r²SCAN+rVV10 predicts that an O atom (in Cl2HMoO; bonded to Mo) of reacted MoO2Cl2 (split into Cl2HMoO (with H from the slab, on Ge) and O (on Si)) on Si0.5Ge0.5(100)-(2×1), with one H on each dimer atom (coverage 0.82 per nm²) (remark: one random arrangement of the alloy; other products may be lower) has a bond length d(O-Mo) of 1.66 Å and a vertical distance above the highest heavy atom of the adsorbate-free surface of 3.2 Å.
r²SCAN+rVV10 gives an O atom (in ClMoO2; bonded to Mo; one of 2 alike) of the adsorbed product of the step O-H* + MoO2Cl2 → O-MoO2Cl* + HCl on Ge(100)-(2×1), with one OH and one H on each dimer, and every OH on the same side of the row (coverage 0.78 per nm²) (remark: the product may have lower forms) a bond length d(O-Mo) of 1.69 Å and a vertical distance above the highest heavy atom of the adsorbate-free surface of 1.3 Å.
r²SCAN+rVV10 gives an O atom (bonded to Mo, and to Hf of the surface) of intact adsorbed MoO2Cl2 on bare m-HfO2(001) surface (surface concentration Γ = 0.95 nm⁻²) (remark: the surface is metastable, as it has a lower form; partly dissociated, with a bond stretched by over 18%; at best metastable, as a reacted form is lower; a bond of the surface opens) a bond length d(O-Mo) of 1.82 Å, a bond length between adsorbate O and surface Hf of 2.03 Å and a vertical distance above the highest heavy atom of the adsorbate-free surface of 0.7 Å.
r²SCAN+rVV10 gives an O atom (in Cl2HMoO2; bonded to Mo) of reacted MoO2Cl2 (turned into Cl2HMoO2 (with H from the slab, on Si)) on H/Si(110) (1 ML, one H on each top Si) (surface concentration Γ = 0.80 nm⁻²) (remark: other products may be lower) a bond length d(O-Mo) of 1.66 Å and a vertical distance above the highest heavy atom of the adsorbate-free surface of 3.3 Å.
r²SCAN+rVV10 predicts that an O atom (bonded to Mo, and to Al of the surface) of intact adsorbed MoOCl4 on clean NiAl(110) (surface concentration Γ = 1.08 nm⁻²) (remark: may be in another magnetic state; at best metastable, as a reacted form is lower) has a bond length d(O-Mo) of 1.80 Å, a bond length between adsorbate O and surface Al of 1.82 Å and a vertical distance above the highest heavy atom of the adsorbate-free surface of 1.9 Å.
r²SCAN+rVV10 gives a surface O atom (bonded to Mo of the adsorbate; 2.7 Å above the adsorbate-free surface's top heavy atom) beside the adsorbed product of the step MoO2Cl* → MoO2* + Cl* (earlier: MoO2Cl2 dissociates at its bond to Cl) on pristine (10-10)-oriented slab of wurtzite-phase ZnO (surface concentration Γ = 0.75 nm⁻²) (remark: the product may have lower forms) a length of the O-Mo bond to the adsorbed species of 1.68 Å.